DFT results

Compound & Space group & Case & Method & Remark & Result & experimental value \\
\hline
tetragonal AlRuCe$_{2}$O$_{6}$ & P4/mmm & - & MACE-MPA-0 (machine-learned potential) & - & shear modulus (Hill average) 65.65 GPa; Young's modulus (Hill average) 177.3 GPa; elastic constant C11 272.6 GPa; elastic constant C12 185.0 GPa; elastic constant C13 129.6 GPa; elastic constant C33 339.7 GPa & - \\
hexagonal ThCs$_{2}$F$_{6}$ & P$\bar{6}$2m & - & SevenNet-0 (machine-learned potential) & - & shear modulus (Hill average) 15.65 GPa; Young's modulus (Hill average) 41.56 GPa; elastic constant C11 64.03 GPa; elastic constant C12 34.02 GPa; elastic constant C13 18.08 GPa; elastic constant C33 94.73 GPa & - \\
tetragonal Al$_{3}$PAs$_{2}$ & I$\bar{4}$m2 & - & GFN1-xTB (tight binding) & - & shear modulus (Hill average) 31.24 GPa; Young's modulus (Hill average) 81.30 GPa; elastic constant C11 118.0 GPa; elastic constant C12 32.10 GPa; elastic constant C13 54.63 GPa; elastic constant C33 95.24 GPa & - \\
trigonal Mo$_{2}$WN$_{3}$ & P$\bar{3}$m1 & - & PET-MAD-S 1.6 (machine-learned potential) & - & shear modulus (Hill average) 176.7 GPa; Young's modulus (Hill average) 444.9 GPa; energy relative to the P-6m2 order -3.530 meV/atom; Poisson's ratio (Hill average) 0.259; longitudinal speed of sound in a polycrystal 6.850 km/s; transverse speed of sound in a polycrystal 3.906 km/s & - \\
Mg3SSe2 & I-4m2 & - & optB88-vdW & - & shear modulus (Hill average) 17.90 GPa; Young's modulus (Hill average) 47.99 GPa; elastic constant C11 79.12 GPa; elastic constant C12 27.99 GPa; elastic constant C13 43.59 GPa & - \\
hexagonal CdS & P6$_{3}$mc & fixed CdSe cell & MACE-MPA-0 (machine-learned potential) & - & shear modulus (Hill average) 16.78 GPa; Young's modulus (Hill average) 41.11 GPa; elastic constant C11 47.97 GPa; elastic constant C12 16.00 GPa; elastic constant C13 10.63 GPa; elastic constant C33 53.86 GPa & unstrained CdS (greenockite, P63mc): C12 55.4 GPa (single crystal); unstrained CdS (hexagonal (6mm), P63mc): C33 93.9 GPa (single crystal); unstrained CdS (hexagonal, P63mc): shear modulus 15 GPa (293 K, polycrystal average from single-crystal data), Young's modulus 42 GPa (293 K, polycrystal average from single-crystal data), C11 85.65 GPa (single crystal, 298 K), C13 47.5 GPa (single crystal, 298 K) \\
In7N2P3As2 & Cm & - & GFN1-xTB (tight binding) & - & shear modulus (Hill average) 17.41 GPa; Young's modulus (Hill average) 47.31 GPa & - \\
tetragonal ordered Cd$_{0.25}$Mg$_{0.75}$O & P$\bar{4}$m2 & - & MACE-MPA-0 (machine-learned potential) & - & shear modulus (Hill average) 37.64 GPa; Young's modulus (Hill average) 100.4 GPa; elastic constant C11 169.2 GPa; elastic constant C12 43.99 GPa; elastic constant C13 89.35 GPa; elastic constant C33 126.3 GPa & - \\
trigonal GeBi$_{2}$Sb$_{2}$Te$_{7}$ & P$\bar{3}$m1 & - & LDA & - & shear modulus (Hill average) 29.15 GPa; Young's modulus (Hill average) 71.62 GPa; elastic constant C11 89.57 GPa; elastic constant C12 20.03 GPa; elastic constant C13 30.29 GPa & - \\
tetragonal Tl$_{2}$FBr & P4/mmm & - & SevenNet-0 (machine-learned potential) & - & shear modulus (Hill average) 6.47 GPa; Young's modulus (Hill average) 17.56 GPa; elastic constant C11 28.59 GPa; elastic constant C12 21.51 GPa; elastic constant C13 9.78 GPa; elastic constant C33 44.31 GPa & - \\
orthorhombic HfNbTi₂O₈ & Cmm2 & - & PET-OMat-S (machine-learned potential) & - & shear modulus (Hill average) 97.95 GPa; Young's modulus (Hill average) 253.2 GPa & - \\
orthorhombic CdHg$_{2}$STe$_{2}$ & Imm2 & - & GGA-PBE & doubtful & shear modulus (Hill average) 12.84 GPa; Young's modulus (Hill average) 35.05 GPa; Poisson's ratio (Hill average) 0.365; longitudinal speed of sound in a polycrystal 3.003 km/s; transverse speed of sound in a polycrystal 1.386 km/s; elastic Debye temperature 144.7 K & - \\